Calculated properties

Task: estimate the r²SCAN, for the best-conducting or the mean polarisation result for Th2B (R-3m).
Answer: lowest plasmon energy (best-conducting or mean polarization) 14.05 eV